DFT results

Formula & System & Functional & Remark & Result \\
\hline
H-covered 4H-SiC(0001) with bilayer steps, apart from the reacting sites & reaction SiCl2(g) + CH3* → CH2(SiHCl2)* (insertion in a surface bond) at a surface C atom at a step's edge, with an H-terminated C neighbour, 2.62 nm² supercell & RPBE//r2SCAN+rVV10 & not checked against measurements & activation barrier relative to the adsorbed state 2.08 eV; ΔETS with reactants at infinite separation as reference 2.17 eV; Ea,rev 2.88 eV; overall energy barrier (largest rise from any state to a later one) 2.17 eV \\
bare W(110) surface & reaction HfCp2Cl2 → HfC10H8Cl* + H* + H* + Cl* (in which further bonds part too; HfCp2Cl2 = dichlorobis(cyclopentadienyl)hafnium), 1.13 nm² periodic slab model & optB88-vdW//r2SCAN+rVV10 & r2SCAN+rVV10 missed its lab check on barriers; other bonds change too; the adsorbed molecule has a nearly broken bond; the saddle covers only part of the step; the saddle may be that of another motion & activation energy from the adsorbed state 0.05 eV \\
adsorbate-free Ge(001)-(2×1) & reaction Si2H6(g) → Si2H5* + H* (dissociative adsorption) at the two atoms of one dimer (bare Ge and bare Ge), 2.56 nm² simulation cell & RPBE//r2SCAN+rVV10 & r2SCAN+rVV10 missed its lab check on barriers & activation barrier relative to the adsorbed state 0.33 eV; ΔETS with reactants at infinite separation as reference 0.72 eV; Ea,rev 1.50 eV; overall energy barrier (largest rise from any state to a later one) 0.72 eV \\
methylated amorphous SiO2 (a model of SiOCH), with 2.8 Si-CH3 and 1.4 OH per nm² & reaction OH* + PhSH → SPh* + H2O (PhSH = benzenethiol), 1.45 nm² cell & r2SCAN+rVV10 & this method missed its lab check on barriers; one patch of a glass that a learned potential made; the slab may have a lower form & activation energy from the adsorbed state 1.81 eV; ΔE‡ relative to the separated reactants 1.00 eV \\
chlorinated m-HfO2(-111) with 9.2 Cl/nm² & ligand transfer Cl* + Hacac → acac* + HCl, which hands acac to a top Hf atom (originally bonded to 4 O and 3 Cl), in-plane supercell area: 1.31 nm2 & rev-vdW-DF2//r2SCAN+rVV10 & r2SCAN+rVV10 missed its lab check on barriers; a higher saddle may lie on the way; a lower path may exist; includes the strain of a crowded layer & activation barrier relative to the adsorbed state 1.26 eV; saddle-point energy relative to the separated reactants 0.79 eV; effective barrier including desorption, defined as the largest rise from any state to a later state 1.26 eV \\
Si0.5Ge0.5(100) 2×1 with a single H bonded to each dimer atom & etch step (*Ge)2(*SiH)GeH + H2O(g) + H2O(g) → (*Ge)2(*SiH)Ge(OH) + H2(g) + H2O(g) (H2O replacing H, with a second H2O as the proton's relay), in-plane supercell area: 1.22 nm2 & ωB97M-V//r2SCAN+rVV10 & r2SCAN+rVV10 missed its lab check on barriers; one random arrangement of the alloy & activation barrier relative to the adsorbed state 2.18 eV; saddle-point energy relative to the separated reactants 1.51 eV; transition-state energy relative to the adsorbed products 2.03 eV; effective barrier including desorption, defined as the largest rise from any state to a later state 2.18 eV \\
NH2/NH-terminated amorphous Si3N4 (4.3 NH2/nm², 4.3 NH/nm²) & reaction ethanedithiol → C2H5S2* + H* (by S-H scission, opening one of the surface's Si-N bonds; ethanedithiol = 1,2-ethanedithiol), 1.16 nm² periodic slab model & rev-vdW-DF2//r2SCAN+rVV10 & r2SCAN+rVV10 missed its lab check on barriers; a lower path may exist; its edge-sharing tetrahedra may be unusually reactive; one patch of a glass that a learned potential made; the slab has a lower form & activation energy from the adsorbed state 0.53 eV; ΔE‡ relative to the separated reactants -0.20 eV \\
amorphous Ta2O5 surface with an OH density of 4.7 nm⁻² & reaction pyridine → C5H5N(H)* (in which the surface's O-H bond parts, with what it took from the surface in brackets), 1.27 nm² periodic slab model & ωB97M-V//r2SCAN+rVV10 & r2SCAN+rVV10 missed its lab check on barriers; from a constrained structure, not a true saddle; one patch of a glass that a learned potential made; the slab has a lower form & activation energy from the adsorbed state 0.42 eV; ΔE‡ relative to the separated reactants -1.09 eV \\